Simulation summary

r²SCAN+U+rVV10 predicts that orthorhombic CuSiO3 (#38) has a bulk modulus of 89 GPa.

r²SCAN+rVV10 predicts that monoclinic CsFeSe2 (#12) has a bulk modulus of 17 GPa.

r²SCAN gives tetragonal FePd2Cu (#123) a bulk modulus of 178 GPa.

r²SCAN predicts that hexagonal WRe3C2 (#194) has a bulk modulus of 406 GPa.

r²SCAN+U predicts that orthorhombic LiFe2SbO6 (#36) has a bulk modulus of 162 GPa.

r²SCAN predicts that tetragonal Th4Mn2Ni8Be3Si3As4N4 (#139) has a bulk modulus of 113 GPa.

r²SCAN+rVV10 gives P8O17 (P21/m) a bulk modulus of 42 GPa.

r²SCAN predicts that rhombohedral Be4Mo2CN4 (#160) has a bulk modulus of 271 GPa.

r²SCAN+U gives orthorhombic SrLa2Cu3O7 (#55) a bulk modulus of 126 GPa.

r²SCAN+rVV10 gives triclinic C13Sb2H2Br6 (#2) a bulk modulus of 28 GPa.

r²SCAN+rVV10 predicts that CsZr3F13 (R-3m) has a bulk modulus of 45 GPa.

r²SCAN gives hexagonal RbKBa5MgFe4W2O19 (#186) a bulk modulus of 106 GPa.